First-principles data

| Formula | Symmetry | Case | Functional | Remark | Result |
|---|---|---|---|---|---|
| hydroxylated α-cristobalite SiO$_{2}$(101) (single silanols, 4.9 OH/nm²) | - | band of the O-H stretch of weakly hydrogen-bonded OH bonded to Ga and Si (one mode per cell) at the reacting site after the step O-SiMe3* + GaMe3 → O-GaMe2* + SiMe4 (earlier: SiMe3(NMe2) binds at O-H and loses NMe2 as HNMe2), 1.6 nm² supercell | rev-vdW-DF2 | such values missed their lab check in r2SCAN+rVV10; the product may have lower forms | band position (harmonic approximation) 3436 cm-1 |
| orthorhombic hafnium oxide | Pca2$_{1}$ | pair made of oxygen-site nitrogen and oxygen-site carbon, charge -1, at a 4-fold site of O, C1 symmetry, local vibrational mode: the only one, mainly a stretch of Hf-C | HSE06 at r²SCAN's lattice | its lab check passed, but had no case like this; may lie within the host's longitudinal optical band | harmonic wavenumber ν̃ 805 cm-1 |
| Ta(NtBu)(NEt2)3 adsorbed on Si(111), with one CH3 on each top Si atom | - | molecularly adsorbed at 0.65 per nm² | RPBE-D3//r²SCAN+rVV10 | not checked against measurements | adsorption energy (negative if bound) -0.77 eV |
| (CH3)2NNH2 adsorbed on Ir(111) precovered with 1.9 (Cp) per nm² | - | 1.61 nm² cell | rev-vdW-DF2 | this method missed its lab check on clean surfaces; the layer has a lower arrangement that the search missed | adsorption energy E$_{ads}$ (negative = bound) -1.34 eV |
| monoclinic IGZO | P2/m | pair made of antisite zinc on the gallium sublattice and zinc-site lithium, Ga and Zn arranged in rows, defect charge +1, total spin 3/2, approximate point group C1 | r²SCAN on HSE06 geometries | - | spin population summed over all Ga atoms -0.04 electrons; spin population summed over all In atoms -0.01 electrons; spin population summed over all Li atoms -0.01 electrons; spin population summed over all O atoms 2.92 electrons; spin population summed over all Zn atoms 0.14 electrons |
| amorphous In-Ga-O with In:Ga = 3:1 | - | metal atom (of those within 4 Å) whose 1s level changes most at interstitial H (charge +1) | r²SCAN ΔSCF | not checked against measurements; a learned potential made the glass; without the cell's charged background, about 0.2 eV higher per unit of positive charge; some sites aren't minima in HSE06; some sites include a lasting rearrangement of the glass | mean Ga 2p core-level binding-energy shift over 8 Ga sites (relative to the Ga mean in the defect-free film) 0.22 eV; lower end of the range of Ga 2p binding-energy shifts ΔE$_{b}$ at 8 Ga sites (zero at the Ga mean of the film without defects) -0.01 eV; Ga 2p core-level binding energy shift relative to the Ga average in the defect-free film (maximum over 8 sites where the atom is Ga) 0.72 eV; Ga 2p ⟨ΔE$_{b}$⟩ over the 4 sites with bonds to 4 O (zero at the mean Ga binding energy of the film without defects) 0.30 eV; Ga 2p ⟨ΔE$_{b}$⟩ over the 3 sites with bonds to 5 O (zero at the mean Ga binding energy of the film without defects) 0.17 eV |
| H_i near the SiO$_{2}$/4H-SiC(0001) and (000-1) interfaces (structure model 3) | - | 5.0 Å from interface 1 on the amorphous SiO$_{2}$ side, Si face (0001) of 4H-SiC, q = +1: 1 O bonds, q = -1: 1 Si bonds | HSE06 hybrid DFT | one site in one model | total spin magnetic moment (q = 0) 1 μ_B; IAO partial charge on H (charge state 0) 0.01 e; largest Hirshfeld atomic magnetic moment, on H, in charge state 0 0.87 μ_B |
| amorphous Ga-Zn-O with Ga:Zn = 2:1 | - | Ga atom (bonded to 4 O at 1.85 to 1.93 Å), defect-free quenched configuration #4 | r2SCAN meta-GGA | such values missed their lab check; a learned potential made the glass | ⁷¹Ga QCC (C_Q) 13.5 MHz; EFG asymmetry parameter η 0.64 |
| monoclinic ZrO2 | P21/c | N on O's site next to Si on Zr's site, charge 0, spin 1/2, on the O site with 4 Zr at a mean 2.21 Å, about C1 symmetry | HSE06 hybrid DFT | this charge is never the stable one | spin population summed over all N atoms 0.79 electrons; spin population summed over all O atoms 0.20 electrons; spin population summed over all Si atoms 0.00 electrons; spin population summed over all Zr atoms 0.01 electrons |
| gallium nitride | - | pair made of nitrogen-site phosphorus and gallium-site manganese, defect charge +1, Cs symmetry, near-C3v geometry | HSE06 at r²SCAN's lattice | - | bond length r(P–Mn) in the defect centre 2.210 Å |
| reaction (CH3)2NNH2* → N(CH3)2* + NH2* on Rh(111) precovered with 2.5 Me-amd per nm² | - | 1.57 nm² cell, Me-amd: N,N'-dimethylacetamidinate | harmonic transition-state theory on RPBE//rev-vdW-DF2 | may be too fast, as any rise to the separated fragments isn't counted; the reactant is unbound in this method, so this means little | log₁₀ of the forward rate constant k$_{f}$ (s⁻¹) at 200 °C 9.3; log₁₀ of the forward rate constant k$_{f}$ (s⁻¹) at 300 °C 10.0; log₁₀ of the forward rate constant k$_{f}$ (s⁻¹) at 400 °C 10.6 |
| zinc-blende silicon carbide | - | pair made of interstitial hydrogen and carbon-site boron, 3C polytype, charge +1, spin 1/2, about C2v symmetry, nucleus: C with 4 Si at 1.87 to 1.89 Å, 3.12 Å from the atom with the most spin, mean of 4 alike | DD-PBE0 on HSE06 geometries | probably depends on the cell's size | isotropic HFCC for ¹³C 1.67 MHz; ¹³C anisotropic hyperfine parameter b (A∥ = a + 2b) 2.86 MHz; site spin magnetisation (Voronoi-cell integration) 0.024 electrons |